First-principles data

According to r²SCAN ΔSCF on r²SCAN+rVV10 geometries, a surface F atom (bonded to Hf; 1.7 Å below the adsorbate-free surface's top heavy atom) beside intact adsorbed CO2 on amorphous HfO₂ surface with F at an areal density of 6.7 atoms/nm² (at a coverage of 0.84/nm²) (remark: its lab check passed, but had no case like this; one small patch, and a learned potential made the glass; the surface is metastable, as it has a lower form; a bond of the surface opens) has an E_B(F 1s) (adsorbate-free surface E_vac = 0, calibrated to one experimental line) of 690.50 eV. According to PBEsol ΔSCF on r²SCAN+rVV10 geometries, an F atom (in C4F3; bonded to C; F-C 1.34 Å; one of 2 alike) of reacted hexafluorobutadiene (split into 3 × F (on Al) and C4F3 (on Al and N)) on clean (101̄0) surface of AlN (at a coverage of 1.08/nm²) (remark: its lab check passed, but had no case like this; other products may be lower) has an E_B(F 1s) (adsorbate-free surface E_vac = 0, calibrated to one experimental line) of 691.14 eV.